Relaxed structures from a DFT study of SiH2I adsorbed on Si-terminated MnP-type RhSi(011) (axes b < a < c) precovered with 8.8 Cl per nm²

They can include metastable forms and reference structures, such as a clean host or a free molecule. Learned potentials proposed many of the starting structures, and made any amorphous part.

A slab (Cl14H2IRh48Si49), relaxed in rev-vdW-DF2 with the first 48 atoms held:
114
Lattice="13.2151 0 0 -5.5688 11.9845 0 0 0 22.5" pbc="T T F"
Si 12.645 1.027 6
Si 5.431 1.414 6
Si 7.949 4.023 6
Si 0.735 4.41 6
Si 3.253 7.019 6
Si 9.255 7.406 6
Si -1.443 10.016 6
Si 4.559 10.403 6
Rh 10.353 0.718 6.726
Rh 1.421 2.201 6.726
Rh 5.657 3.714 6.726
Rh 9.94 5.197 6.726
Rh 0.961 6.71 6.726
Rh 5.244 8.194 6.726
Rh -3.735 9.707 6.726
Rh 0.548 11.19 6.726
Rh 3.475 0.243 6.992
Rh 7.711 1.756 6.992
Rh -1.221 3.239 6.992
Rh 3.015 4.752 6.992
Rh 7.298 6.235 6.992
Rh -1.681 7.748 6.992
Rh 2.602 9.231 6.992
Rh 6.838 10.744 6.992
Si 3.701 2.543 7.718
Si 9.702 2.93 7.718
Si -0.995 5.539 7.718
Si 5.006 5.926 7.718
Si 7.524 8.535 7.718
Si 0.31 8.922 7.718
Si 2.828 11.531 7.718
Si -4.386 11.918 7.718
Si 0.161 2.173 8.795
Si 6.162 2.559 8.795
Si 8.68 5.169 8.795
Si 1.466 5.556 8.795
Si 3.984 8.165 8.795
Si -3.23 8.552 8.795
Si -0.712 11.161 8.795
Si 5.289 11.548 8.795
Rh 6.848 0.35 9.521
Rh 11.084 1.863 9.521
Rh 2.152 3.346 9.521
Rh 6.388 4.859 9.521
Rh -2.544 6.343 9.521
Rh 1.692 7.856 9.521
Rh 5.975 9.339 9.521
Rh -3.004 10.852 9.521
Rh 4.223 1.403 9.802
Rh 8.443 2.929 9.789
Rh -0.461 4.405 9.793
Rh 3.747 5.921 9.803
Rh 8.057 7.399 9.79
Rh -0.944 8.932 9.795
Rh 3.365 10.393 9.796
Rh 7.575 11.91 9.772
Si 9.115 0.727 10.504
Si 4.393 3.716 10.527
Si 10.468 4.074 10.471
Si -0.296 6.726 10.492
Si 5.78 7.057 10.51
Si 8.226 9.719 10.51
Si 1.096 10.053 10.505
Si 1.927 1.071 10.572
Si 5.663 0.405 11.597
Si 11.68 0.815 11.606
Si 0.973 3.372 11.571
Si 6.95 3.799 11.59
Si 9.471 6.397 11.585
Si 2.237 6.762 11.61
Si 4.792 9.38 11.603
Si -2.46 9.798 11.594
Rh 3.368 0.087 12.341
Rh 7.648 1.58 12.303
Rh -1.331 3.09 12.346
Rh 7.184 6.079 12.301
Rh -1.774 7.575 12.3
Rh 2.483 9.056 12.3
Rh 6.776 10.586 12.309
Rh 2.929 4.539 12.37
Rh 5.033 2.62 12.501
Rh 9.238 4.133 12.468
Rh 0.276 5.603 12.474
Rh 4.522 7.117 12.488
Rh 8.819 8.606 12.482
Rh -0.169 10.122 12.467
Rh 4.143 11.583 12.46
Rh 0.747 1.185 12.718
Si 9.881 1.948 13.305
Si -1.977 5.265 13.329
Si 0.416 7.947 13.32
Si 6.593 8.225 13.333
Si 1.917 11.217 13.322
Si 2.872 2.191 13.435
Si 5.146 4.949 13.353
Si -4.249 10.901 13.401
H 0.201 0.934 14.318
Si -0.245 2.613 14.342
Cl 6.437 1.966 14.4
Cl 8.051 5.092 14.382
Cl -3.016 7.947 14.383
Cl 3.322 8.053 14.399
Cl 5.532 10.989 14.4
Cl -1.299 11.068 14.398
I 1.463 4.744 14.732
Cl 9.846 1.922 15.385
Cl 5.045 4.955 15.429
Cl -1.989 5.179 15.426
Cl 0.277 8.007 15.396
Cl 6.619 8.126 15.395
Cl 1.986 11.118 15.386
Cl 3.061 1.962 15.52
Cl -4.308 10.782 15.476
H -0.611 2.566 15.78

A slab (Cl14H2IRh48Si49), relaxed in rev-vdW-DF2 with the first 48 atoms held:
114
Lattice="13.2151 0 0 -5.5688 11.9845 0 0 0 22.5" pbc="T T F"
Si 12.645 1.027 6
Si 5.431 1.414 6
Si 7.949 4.023 6
Si 0.735 4.41 6
Si 3.253 7.019 6
Si 9.255 7.406 6
Si -1.443 10.016 6
Si 4.559 10.403 6
Rh 10.353 0.718 6.726
Rh 1.421 2.201 6.726
Rh 5.657 3.714 6.726
Rh 9.94 5.197 6.726
Rh 0.961 6.71 6.726
Rh 5.244 8.194 6.726
Rh -3.735 9.707 6.726
Rh 0.548 11.19 6.726
Rh 3.475 0.243 6.992
Rh 7.711 1.756 6.992
Rh -1.221 3.239 6.992
Rh 3.015 4.752 6.992
Rh 7.298 6.235 6.992
Rh -1.681 7.748 6.992
Rh 2.602 9.231 6.992
Rh 6.838 10.744 6.992
Si 3.701 2.543 7.718
Si 9.702 2.93 7.718
Si -0.995 5.539 7.718
Si 5.006 5.926 7.718
Si 7.524 8.535 7.718
Si 0.31 8.922 7.718
Si 2.828 11.531 7.718
Si -4.386 11.918 7.718
Si 0.161 2.173 8.795
Si 6.162 2.559 8.795
Si 8.68 5.169 8.795
Si 1.466 5.556 8.795
Si 3.984 8.165 8.795
Si -3.23 8.552 8.795
Si -0.712 11.161 8.795
Si 5.289 11.548 8.795
Rh 6.848 0.35 9.521
Rh 11.084 1.863 9.521
Rh 2.152 3.346 9.521
Rh 6.388 4.859 9.521
Rh -2.544 6.343 9.521
Rh 1.692 7.856 9.521
Rh 5.975 9.339 9.521
Rh -3.004 10.852 9.521
Rh 4.234 1.405 9.791
Rh 8.451 2.935 9.797
Rh -0.445 4.431 9.838
Rh 3.747 5.92 9.839
Rh 8.063 7.398 9.793
Rh -0.944 8.944 9.785
Rh 3.359 10.389 9.802
Rh 7.576 11.93 9.801
Si 9.099 0.725 10.515
Si 1.961 1.073 10.508
Si 4.412 3.711 10.508
Si 10.491 4.05 10.524
Si -0.3 6.761 10.475
Si 5.801 7.055 10.507
Si 8.217 9.723 10.505
Si 1.091 10.055 10.527
Si 5.662 0.423 11.592
Si 11.623 0.81 11.612
Si 0.986 3.405 11.633
Si 6.961 3.8 11.588
Si 9.485 6.38 11.59
Si 2.25 6.801 11.573
Si 4.754 9.363 11.614
Si -2.463 9.805 11.598
Rh 3.361 0.1 12.306
Rh 7.633 1.593 12.311
Rh 7.2 6.085 12.322
Rh -1.772 7.586 12.269
Rh 6.733 10.559 12.306
Rh -1.314 3.087 12.352
Rh 2.441 9.059 12.368
Rh 0.695 1.12 12.473
Rh 5.004 2.633 12.493
Rh 9.247 4.137 12.499
Rh 2.954 4.591 12.488
Rh 0.301 5.606 12.5
Rh 4.541 7.097 12.493
Rh 8.817 8.605 12.467
Rh -0.169 10.168 12.491
Rh 4.109 11.578 12.487
Si 9.836 1.941 13.332
Si 2.762 2.211 13.329
Si 0.334 7.993 13.344
Si 6.601 8.231 13.329
Si -4.283 10.931 13.334
Si 5.256 4.924 13.357
Si -1.921 5.2 13.394
Si 1.885 11.243 13.356
H 2.988 4.502 14.124
Cl 6.38 1.942 14.399
Cl -0.406 2.141 14.418
Cl 8.089 5.108 14.411
Si 1.67 5.628 14.357
Cl -3.045 7.912 14.362
Cl 5.458 10.893 14.403
Cl -1.361 11.127 14.406
I 3.237 7.756 14.759
Cl 9.739 1.929 15.396
Cl 2.75 2.216 15.411
Cl 0.041 8.054 15.45
Cl 6.697 8.121 15.408
Cl -4.395 10.941 15.398
Cl 1.939 11.133 15.432
Cl 5.154 4.866 15.459
Cl -1.89 5.125 15.468
H 1.507 5.159 15.764

A slab (Cl14H2IRh48Si49), relaxed in rev-vdW-DF2 with the first 48 atoms held:
114
Lattice="13.2151 0 0 -5.5688 11.9845 0 0 0 22.5" pbc="T T F"
Si 12.645 1.027 6
Si 5.431 1.414 6
Si 7.949 4.023 6
Si 0.735 4.41 6
Si 3.253 7.019 6
Si 9.255 7.406 6
Si -1.443 10.016 6
Si 4.559 10.403 6
Rh 10.353 0.718 6.726
Rh 1.421 2.201 6.726
Rh 5.657 3.714 6.726
Rh 9.94 5.197 6.726
Rh 0.961 6.71 6.726
Rh 5.244 8.194 6.726
Rh -3.735 9.707 6.726
Rh 0.548 11.19 6.726
Rh 3.475 0.243 6.992
Rh 7.711 1.756 6.992
Rh -1.221 3.239 6.992
Rh 3.015 4.752 6.992
Rh 7.298 6.235 6.992
Rh -1.681 7.748 6.992
Rh 2.602 9.231 6.992
Rh 6.838 10.744 6.992
Si 3.701 2.543 7.718
Si 9.702 2.93 7.718
Si -0.995 5.539 7.718
Si 5.006 5.926 7.718
Si 7.524 8.535 7.718
Si 0.31 8.922 7.718
Si 2.828 11.531 7.718
Si -4.386 11.918 7.718
Si 0.161 2.173 8.795
Si 6.162 2.559 8.795
Si 8.68 5.169 8.795
Si 1.466 5.556 8.795
Si 3.984 8.165 8.795
Si -3.23 8.552 8.795
Si -0.712 11.161 8.795
Si 5.289 11.548 8.795
Rh 6.848 0.35 9.521
Rh 11.084 1.863 9.521
Rh 2.152 3.346 9.521
Rh 6.388 4.859 9.521
Rh -2.544 6.343 9.521
Rh 1.692 7.856 9.521
Rh 5.975 9.339 9.521
Rh -3.004 10.852 9.521
Rh 4.218 1.403 9.761
Rh 8.451 2.94 9.794
Rh -0.458 4.408 9.797
Rh 3.754 5.917 9.809
Rh 8.054 7.401 9.793
Rh -0.948 8.924 9.794
Rh 3.359 10.389 9.796
Rh 7.572 11.925 9.792
Si 9.12 0.724 10.472
Si 1.953 1.08 10.498
Si 10.478 4.07 10.504
Si -0.294 6.723 10.515
Si 5.777 7.056 10.523
Si 8.216 9.719 10.514
Si 1.079 10.056 10.493
Si 4.418 3.689 10.585
Si 5.633 0.46 11.579
Si 11.633 0.817 11.593
Si 0.977 3.418 11.6
Si 6.912 3.808 11.609
Si 9.472 6.405 11.595
Si 2.252 6.8 11.601
Si 4.778 9.399 11.602
Si -2.47 9.793 11.582
Rh 3.344 0.118 12.261
Rh 7.633 1.605 12.322
Rh -1.332 3.106 12.302
Rh 7.175 6.102 12.318
Rh -1.777 7.581 12.308
Rh 2.476 9.095 12.333
Rh 6.732 10.584 12.311
Rh 2.946 4.586 12.368
Rh 0.692 1.141 12.473
Rh 9.212 4.145 12.473
Rh 0.309 5.627 12.493
Rh 4.52 7.151 12.504
Rh 8.82 8.635 12.497
Rh -0.195 10.136 12.451
Rh 4.118 11.639 12.496
Rh 5.029 2.635 12.685
Si 1.846 11.281 13.171
Si 9.856 1.983 13.323
Si -1.93 5.248 13.333
Si 0.423 7.967 13.329
Si 6.585 8.251 13.347
Si 2.718 2.249 13.359
Si 5.134 4.992 13.4
Si -4.294 10.955 13.356
H 5.11 1.889 14.372
Si 6.709 1.952 14.427
Cl -0.443 2.15 14.379
Cl 1.68 5.019 14.428
Cl 8.074 5.148 14.402
Cl -3.026 7.954 14.397
Cl 3.357 8.178 14.428
Cl -1.473 11.046 14.351
Cl 5.479 10.983 14.404
Cl 9.831 2.015 15.409
Cl 2.689 2.131 15.437
Cl -1.856 5.155 15.397
Cl 0.305 8.034 15.401
Cl 6.644 8.157 15.411
Cl -4.45 10.975 15.417
H 7.065 2.864 15.531
Cl 5.014 5.024 15.475
I 1.55 11.661 15.762

A slab (Cl14Rh48Si48), relaxed in rev-vdW-DF2 with the first 48 atoms held:
110
Lattice="13.2151 0 0 -5.5688 11.9845 0 0 0 22.5" pbc="T T F"
Si 12.645 1.027 6
Si 5.431 1.414 6
Si 7.949 4.023 6
Si 0.735 4.41 6
Si 3.253 7.019 6
Si 9.255 7.406 6
Si -1.443 10.016 6
Si 4.559 10.403 6
Rh 10.353 0.718 6.726
Rh 1.421 2.201 6.726
Rh 5.657 3.714 6.726
Rh 9.94 5.197 6.726
Rh 0.961 6.71 6.726
Rh 5.244 8.194 6.726
Rh -3.735 9.707 6.726
Rh 0.548 11.19 6.726
Rh 3.475 0.243 6.992
Rh 7.711 1.756 6.992
Rh -1.221 3.239 6.992
Rh 3.015 4.752 6.992
Rh 7.298 6.235 6.992
Rh -1.681 7.748 6.992
Rh 2.602 9.231 6.992
Rh 6.838 10.744 6.992
Si 3.701 2.543 7.718
Si 9.702 2.93 7.718
Si -0.995 5.539 7.718
Si 5.006 5.926 7.718
Si 7.524 8.535 7.718
Si 0.31 8.922 7.718
Si 2.828 11.531 7.718
Si -4.386 11.918 7.718
Si 0.161 2.173 8.795
Si 6.162 2.559 8.795
Si 8.68 5.169 8.795
Si 1.466 5.556 8.795
Si 3.984 8.165 8.795
Si -3.23 8.552 8.795
Si -0.712 11.161 8.795
Si 5.289 11.548 8.795
Rh 6.848 0.35 9.521
Rh 11.084 1.863 9.521
Rh 2.152 3.346 9.521
Rh 6.388 4.859 9.521
Rh -2.544 6.343 9.521
Rh 1.692 7.856 9.521
Rh 5.975 9.339 9.521
Rh -3.004 10.852 9.521
Rh -0.457 4.399 9.712
Rh 3.754 5.948 9.733
Rh 4.237 1.404 9.803
Rh 8.443 2.937 9.791
Rh 8.057 7.4 9.789
Rh -0.943 8.929 9.798
Rh 3.362 10.395 9.785
Rh 7.563 11.907 9.755
Si 9.108 0.736 10.514
Si 1.949 1.074 10.513
Si 4.402 3.73 10.482
Si 10.481 4.075 10.466
Si -0.293 6.705 10.509
Si 5.775 7.058 10.509
Si 8.233 9.719 10.507
Si 1.087 10.056 10.522
Si 5.67 0.413 11.615
Si 11.665 0.836 11.646
Si 6.927 3.787 11.604
Si 9.469 6.4 11.596
Si 2.235 6.76 11.644
Si 4.777 9.38 11.592
Si -2.436 9.818 11.609
Si 0.95 3.428 11.697
Rh -1.381 3.155 12.163
Rh 3 4.565 12.182
Rh 7.655 1.583 12.327
Rh 7.169 6.074 12.294
Rh -1.781 7.579 12.308
Rh 2.48 9.073 12.29
Rh 6.765 10.575 12.267
Rh 3.364 0.114 12.351
Rh 0.707 1.135 12.438
Rh 5.008 2.615 12.498
Rh 9.213 4.147 12.469
Rh 0.286 5.629 12.456
Rh 4.529 7.139 12.486
Rh 8.827 8.616 12.488
Rh -0.161 10.139 12.508
Rh 4.139 11.574 12.454
Si 9.94 1.976 13.296
Si 2.687 2.364 13.287
Si -1.93 5.196 13.309
Si 0.438 7.917 13.337
Si 6.601 8.223 13.343
Si -4.25 10.952 13.303
Si 1.923 11.23 13.345
Si 5.061 4.95 13.357
Cl 6.393 1.989 14.404
Cl 8.044 5.096 14.382
Cl -3.012 7.936 14.394
Cl 3.346 8.098 14.385
Cl 5.517 10.933 14.358
Cl -1.328 11.142 14.421
Cl 2.329 2.53 15.315
Cl 10.054 1.932 15.354
Cl 4.948 4.964 15.416
Cl -1.707 5.067 15.357
Cl 0.348 7.87 15.4
Cl 6.664 8.125 15.404
Cl -4.428 11.076 15.358
Cl 1.994 11.141 15.406
